DFT results

crystal, symmetry, system, method, remark, result
IrLa2CaO6, "R-3, rhombohedral", on the lattice of CaLa2CoO6, r2SCAN meta-GGA, -, density of states within about 0.2 eV of the Fermi level 0.446 states/eV per atom; spin polarisation near the Fermi level -99.52 %; largest spin moment on one atom 0.522 μB
Al2Fe3Mn, "Cmmm, orthorhombic", -, DFT (PBEsol), -, density of states within about 0.2 eV of the Fermi level 1.096 states/eV per atom; spin polarisation near the Fermi level 43.32 %; largest spin moment on one atom 1.697 μB
TiZrTaSe6, P3m1, "+3% biaxial strain in the (0001) plane, other dimensions held", GAM, -, density of states within about 0.2 eV of the Fermi level 0.458 states/eV per atom
WUN4, "P4/mmm, tetragonal", +0.5% biaxial strain in the (001) plane, DFT (PBEsol), -, "density of states within about 0.2 eV of the Fermi level 0.401 states/eV per atom; energy relative to the unstrained cell 1.111 meV/atom; mean in-plane stress, positive in tension 3.224 GPa"
W3HfC2N2, "R-3m, rhombohedral", -, HSE06 hybrid DFT, -, density of states within about 0.2 eV of the Fermi level 0.424 states/eV per atom
Ni2AuSn4, R-3m, -, DFT (PBEsol), -, density of states within about 0.2 eV of the Fermi level 0.368 states/eV per atom
3R-Ta2CS2, "R-3m, rhombohedral", -, DFT-LDA, -, density of states within about 0.2 eV of the Fermi level 0.281 states/eV per atom
Ta2Si, "I4/mcm, tetragonal", "+2.4% uniaxial strain along [110], other dimensions held", r2SCAN+SOC, -, "density of states within about 0.2 eV of the Fermi level 0.418 states/eV per atom; energy relative to the unstrained cell 11.47 meV/atom; uniaxial stress, positive in tension 9.256 GPa"
Pt4Co3Fe3, "P3m1, trigonal", -, vdW-DF2, -, density of states within about 0.2 eV of the Fermi level 1.062 states/eV per atom; spin polarisation near the Fermi level -40.47 %; largest spin moment on one atom 2.709 μB
Pt3Nb, "Pm-3m, cubic", -, HSE06 hybrid DFT, -, density of states within about 0.2 eV of the Fermi level 1.094 states/eV per atom; mean Fermi velocity 3.085 10⁵ m/s
Pd2Nb, "Immm, orthorhombic", "+3% uniaxial strain along [100], other dimensions held", MGGAC, -, density of states within about 0.2 eV of the Fermi level 0.607 states/eV per atom; mean Fermi velocity 5.237 10⁵ m/s
Rh3Pu, "Pm-3m, cubic", -, DFT (PBEsol), -, density of states within about 0.2 eV of the Fermi level 4.271 states/eV per atom; mean Fermi velocity 1.009 10⁵ m/s
V3B4, "Immm, orthorhombic", +3% uniaxial strain along [001], HSEsol, -, density of states within about 0.2 eV of the Fermi level 0.284 states/eV per atom
Al4FeY2Ge2, "I4/mmm, tetragonal", -, r2SCAN meta-GGA, -, density of states within about 0.2 eV of the Fermi level 0.396 states/eV per atom
Pt2SeS, P4/mmm, -, AM05, -, density of states within about 0.2 eV of the Fermi level 0.493 states/eV per atom; mean Fermi velocity 10.75 10⁵ m/s
Be2Cd3Se3Te2, "R3m, rhombohedral", at 4 GPa, HSE06 hybrid DFT, -, density of states within about 0.2 eV of the Fermi level 0.103 states/eV per atom
Al2Ti2C3, "C2/m, monoclinic", +6.75% shear strain between [001] and [010], WC, -, density of states within about 0.2 eV of the Fermi level 0.370 states/eV per atom
Bi3AgNi4Ca2, "P-4m2, tetragonal", on the lattice of Ca2Ni4AgSb3, r2SCAN+rVV10, doubtful, density of states within about 0.2 eV of the Fermi level 0.487 states/eV per atom
Rh3CaGe2, "P6/mmm, hexagonal", -, DFT-LDA, doubtful, density of states within about 0.2 eV of the Fermi level 0.314 states/eV per atom
Al2CoGd, "Cmmm, orthorhombic", -, DFT (PBEsol), -, density of states within about 0.2 eV of the Fermi level 0.736 states/eV per atom; spin polarisation near the Fermi level 1.42 %; largest spin moment on one atom 6.825 μB
Pd3TeSSe4, "P3m1, trigonal", +0.5% biaxial strain in the (0001) plane, r2SCAN meta-GGA, -, density of states within about 0.2 eV of the Fermi level 0.417 states/eV per atom
TiW3C2N2, P3m1, on the lattice of CrW3C2N2, DFT (PBEsol), -, density of states within about 0.2 eV of the Fermi level 0.393 states/eV per atom; spin polarisation near the Fermi level -1.90 %; largest spin moment on one atom 0.189 μB
MnBiCu2Se4, "I-42m, tetragonal", -, DFT-LDA, -, density of states within about 0.2 eV of the Fermi level 0.371 states/eV per atom; spin polarisation near the Fermi level 92.15 %; largest spin moment on one atom 3.805 μB
NiIrRaSe6, "P-6m2, hexagonal", -, r2SCAN meta-GGA, doubtful: the cell's symmetry or starting geometry may have kept it from a lower structure, density of states within about 0.2 eV of the Fermi level 0.431 states/eV per atom
InCoFe, "P6_3/mmc, hexagonal", -, WC, -, density of states within about 0.2 eV of the Fermi level 0.851 states/eV per atom; spin polarisation near the Fermi level -35.44 %; largest spin moment on one atom 2.499 μB
SnRh2Np2, "P4/mbm, tetragonal", "+3% uniaxial strain along [001], other dimensions held", rVV10, -, density of states within about 0.2 eV of the Fermi level 1.857 states/eV per atom; spin polarisation near the Fermi level 70.09 %; largest spin moment on one atom 3.144 μB
InSbSe4, "C2/m, monoclinic", on the lattice of RhSbSe4, HSE06 hybrid DFT, -, density of states within about 0.2 eV of the Fermi level 0.362 states/eV per atom
Sb3Se4, "R-3m, rhombohedral", -, vdW-DF, -, density of states within about 0.2 eV of the Fermi level 0.486 states/eV per atom
Cu2LuMg, "Fm-3m, cubic", -, PBEsol+U+SOC, -, density of states within about 0.2 eV of the Fermi level 0.664 states/eV per atom
SnAlFe, "I4mm, tetragonal", +2.25% biaxial strain in the (001) plane, SOGGA11, -, "density of states within about 0.2 eV of the Fermi level 0.237 states/eV per atom; mean Fermi velocity 5.035 10⁵ m/s; spin polarisation near the Fermi level 88.29 %; largest spin moment on one atom 1.210 μB; energy relative to the unstrained cell 3.995 meV/atom; mean in-plane stress, positive in tension 1.920 GPa"
gamma''-Ni3Nb, "I4/mmm, tetragonal", -1.5% biaxial strain in the (001) plane, vdW-DF-cx, -, density of states within about 0.2 eV of the Fermi level 0.420 states/eV per atom; mean Fermi velocity 4.014 10⁵ m/s
Cu2HgPbS2Se2, Fmm2, -, v2-sregTM, -, density of states within about 0.2 eV of the Fermi level 0.273 states/eV per atom